| Compound | Symmetry | Case | Functional | Remark | Result |
|---|---|---|---|---|---|
| Al-doped polar orthorhombic HfO2 (Pca2₁) with Al on 6.25% of cation sites and charge-compensating vacancies on 1.56% of O sites | - | (111) film at 0% biaxial strain, one quasi-random Hf30Al2O63 cell, single domain, axis 1 the long one and 3 along the polarization as counted from fluorite | r2SCAN+rVV10 | not checked against measurements | effective d33 of a film clamped by its substrate, along the film normal -3.75 pm/V |
| α-cristobalite SiO2(101) with 4.9 single silanols per nm² | - | N atom (bonded to 2 C and Ga; accepting an H bond from O; one of 2 alike) of intact adsorbed Ga(NMe2)3, coverage 0.61 per nm² | HSE06 ΔSCF on r2SCAN+rVV10 geometries | not checked against measurements; at best metastable, as a reacted form is lower | core-level N 1s binding-energy shift (relative to N bonded to 2 C and Ga in gaseous Ga(NMe2)3) 0.53 eV |
| bare Cu(111) | - | full inhibitor layer of 1,2,4-triazole (bound by triazole → C2H2N3* + ½ H2), 1.48 nm² cell, 5.4 molecules per nm² | r2SCAN+rVV10 | - | diameter of the largest gap after removing the most weakly bound molecule 1.5 Å; fractional surface coverage by the molecules' van der Waals spheres 0.95; diameter of the largest pinhole in the layer 0.9 Å; average adsorbate height above the surface (to the top atom of each molecule) 3.9 Å |
| dissociative electron capture by gaseous CoCl2(NH2) to give CoCl(NH2) + Cl⁻ | - | - | B2GP-PLYP-D3(BJ)//ωB97X-D3(BJ) | not checked against measurements; an electronic state is unsure | thermodynamic energy threshold E_thr at 0 K -1.66 eV |
| gallium-doped tetragonal Hf0.5Zr0.5O2 (space group P42/nmc) with Ga on 12.5% of its cation sites and compensating vacancies on 3.12% of its O sites | - | stress-free, one quasi-random Hf14Zr14Ga4O62 cell | r2SCAN+rVV10 | the tetragonal cell is distorted, and is tetragonal only on average | effective coordination number of oxygen 3.2; average first-shell bond length of O 2.106 Å |
| tetragonal (P42/nmc) ZrO2 with Al on 12.5% of the cation sites and compensating vacancies on 3.12% of the O sites, with the dopants filling adjacent cation planes in turn, normal to the polar phase's a axis | - | stress-free, Zr28Al4O62 cell | HSE | the same calculation in r2SCAN+rVV10 missed its lab check; the tetragonal cell is distorted, and is tetragonal only on average | orientationally averaged static dielectric constant, clamped cell 36.0; smallest principal value of εr^S (static) 18.4; middle principal static relative permittivity at fixed strain 39.0; largest principal static εr at constant strain 50.6 |
| the gas-phase ion-pair formation e⁻ + Co(EtCp) → Co⁺ + EtCp⁻ + e⁻ | - | - | PBE0-D3(BJ)//ωB97X-D3(BJ) | not checked against measurements | thermodynamic energy threshold E_thr at 0 K 8.70 eV |
| gas-phase reaction Ga(NMe2)3 + H2O → Ga(NMe2)2(OH) + HNMe2 | - | - | ωB97M(2)//PBE0-D3(BJ) | not checked against measurements; the reactants first form a complex; the barrier from the reactants' complex may be much higher | one-step activation enthalpy at 298 K relative to the separated reactants -17.1 kJ mol⁻¹ |
| corundum (aluminum(III) oxide) | - | Co interstitial defect, net spin 2 μB at charge +1 and 1 μB at charge 0 | HISS | one charge is never the lowest (negative U); this method missed its lab check | ε(+/0) − Ev 8.41 eV; Ec − ε(+/0) 1.04 eV |
| gas-phase reaction CoI(CO)4 → CoI(CO)3 + CO | - | - | PBE0-D3(BJ) | - | Co-C bond distance to the departing ligand in the reactant complex 1.805 Å; total Wiberg-Mayer bond order to the leaving ligand 0.62; k_rel (relaxed force constant) of the bond undergoing dissociation 209 N/m; total Bader charge of the departing ligand in the reactant complex -0.09 e; vertical bond dissociation energy, electronic energy only 164 kJ mol⁻¹ |
| CuAl | C2/m | (001) surface, outer planes as cut: Al/Al/Cu2/AlCu at depths of 0.0/0.2/1.5/2.8 Å, axes: 12.1 × 4.1 × 6.9 Å | r2SCAN+rVV10//rev-vdW-DF2 | not checked against measurements | E_vac − EF 4.23 eV |
| HCOOH* dissociation to HCOO* + H* on F/Mo(110) with 7.1 F atoms/nm² | - | 1.12 nm² cell | rev-vdW-DF2 | the layer rearranges into a higher form than its reference, and a lower one may exist; further bonds break past the saddle | O–H distance in the transition state, breaking bond 1.25 Å; ν‡ (magnitude of the imaginary frequency, fixed slab) 1341 1/cm; net Bader charge of the adsorbate at the transition state -1.15 e; zero-point energy correction to the forward activation energy -0.20 eV |
| pristine Mo(110) compared to a-SiO2 with a surface OH density of 4.1 per nm² | - | initial uptake of (cyclopentadienyl)trimethoxohafnium with no inhibitor, precursor at 10 Pa | transition-state theory on rev-vdW-DF2//r2SCAN+rVV10 (no better than guessing on published processes) | this method missed its lab check on sticking probabilities; first steps on ideal surfaces, not a film's selectivity; one patch of a glass that a learned potential made; the slab has a lower form; this approach missed its lab check on selectivity; uptake on Mo(110) may be too high | log10[uptake rate on Mo(110) / uptake rate on SiO2] at 150 °C 0.0; log10[uptake rate on Mo(110) / uptake rate on SiO2] at 250 °C 0.3; log10[uptake rate on Mo(110) / uptake rate on SiO2] at 350 °C 1.6 |
| amorphous indium gallium oxide (In:Ga = 2:1 in atomic ratio) with interstitial hydrogen | - | 180-atom sample no. 4 | r2SCAN + transition-state theory | a learned potential made the glass; the activation energy is too high, to judge by measurements | log10 of the defect diffusivity in cm²/s, charge +1, 100 °C -19.1; log10 of the defect diffusivity in cm²/s, charge +1, 200 °C -15.4; log10 of the defect diffusivity in cm²/s, charge +1, 300 °C -13.1; log10 of the defect diffusivity in cm²/s, charge +1, 400 °C -11.4 |
| aqueous Ta–O cleavage reaction between NH2OH (reacting at its O site) and TaO(OH)2-OTaO(OH)2 (a molecular model of Ta2O5) | - | 3 further explicit waters, etchant at 1 mol/L, a path on which the metal first binds the new group | PBE0-D3(BJ)/SMD//B3LYP-D4 | this method missed its lab check; includes the metal's uptake of water; the metal may hold too few waters; forms with a further bridge, which can be much lower, were left out | ΔGRC relative to isolated reactants (T = 25 °C) -50.8 kJ mol⁻¹; first transition-state free energy with respect to infinitely separated reactants (tantalum–oxygen bond formation and hydrogen transfer, 25 °C) -31.4 kJ mol⁻¹; ΔG of the first intermediate (bond unbroken, new non-aqua ligand on the metal) vs. separated reactants at 25 °C -67.1 kJ mol⁻¹; ΔG(separated reactants → TS2) at 25 °C (H transfer) -48.3 kJ mol⁻¹; ΔG(IM2) relative to isolated reactants (bond unbroken, new metal-bound group other than H₂O, T = 25 °C) -46.8 kJ mol⁻¹; Gibbs energy ΔG of the Ta–O bond-breaking transition state TS3 at 25 °C referenced to infinitely separated reactants -21.5 kJ mol⁻¹ |
| amorphous In-Ga-Zn oxide (In:Ga:Zn = 10:1:1) | - | O atom (bonded to 3 In and 1 Zn at 1.89 to 2.27 Å), defect-free, quenched sample 3 | LAK on r2SCAN geometries | such values missed their lab check; a learned potential made the glass | nuclear quadrupole coupling constant C_Q of ¹⁷O 1.16 MHz |